Within DFT (r2SCAN), LiSrPd (space group P6<sub>3</sub>/mmc, no. 194) is found to have an enthalpy of formation of -0.4 eV per atom.